Calculated properties

At the rev-vdW-DF2 level, CH3OH on the Al-terminated (110) surface of Al3Ta shows a change in zero-point energy upon adsorption of 0.05 eV, a q_Bader(ads) of -0.13 e, a Δφ on adsorption at 1.4 nm² per adsorbate of -0.53 eV and a highest harmonic vibrational frequency of the adsorbate of 3377 cm-1.

At the rev-vdW-DF2 level, NiI2 on the Si-terminated (111) surface of NiSi2 shows a change in zero-point energy upon adsorption of 0.02 eV, a q_Bader(ads) of -0.59 e, a Δφ on adsorption at 1.15 nm² per adsorbate of 0.15 eV and a highest harmonic vibrational frequency of the adsorbate of 206 cm-1.

At the rev-vdW-DF2 level, SiF3I* on Ni/Si-terminated NiSi(111) shows a change in zero-point energy upon adsorption of 0.02 eV, a q_Bader(ads) of 0.00 e, a Δφ on adsorption at 1.16 nm² per adsorbate of -0.07 eV and a highest harmonic vibrational frequency of the adsorbate of 949 cm-1.

At the rev-vdW-DF2 level, Ru(dmpd)2 adsorbed on Ru(0001) (dmpd: 2,4-dimethylpentadienyl) shows a change in zero-point energy upon adsorption of -0.11 eV, a q_Bader(ads) of -0.02 e, a Δφ on adsorption at 1.59 nm² per adsorbate of -1.29 eV and a highest harmonic vibrational frequency of the adsorbate of 3121 cm-1.

At the rev-vdW-DF2 level, CpH adsorbed on Si-terminated HfSi(210) (axes b < c < a) shows a change in zero-point energy upon adsorption of 0.02 eV, a q_Bader(ads) of -1.11 e, a Δφ on adsorption at 1.07 nm² per adsorbate of -0.48 eV and a highest harmonic vibrational frequency of the adsorbate of 3115 cm-1.

At the rev-vdW-DF2 level, CH3NH2* on the Si-terminated hexagonal MoSi2(10-11) surface shows a change in zero-point energy upon adsorption of 0.09 eV, a q_Bader(ads) of -0.03 e, a Δφ on adsorption at 1.07 nm² per adsorbate of -0.92 eV and a highest harmonic vibrational frequency of the adsorbate of 3308 cm-1.

According to rev-vdW-DF2, adsorbed NH3 on Rh(111) has a change in zero-point energy upon adsorption of 0.11 eV, a q_Bader(ads) of 0.19 e, a Δφ on adsorption at 1.01 nm² per adsorbate of -0.94 eV and a highest harmonic vibrational frequency of the adsorbate of 3432 cm-1.

According to rev-vdW-DF2, adsorbed Al(C2H5)2F on the Al-terminated γ-TiAl(110) surface has a change in zero-point energy upon adsorption of 0 eV, a q_Bader(ads) of -0.94 e, a Δφ on adsorption at 1.37 nm² per adsorbate of -0.06 eV and a highest harmonic vibrational frequency of the adsorbate of 2999 cm-1.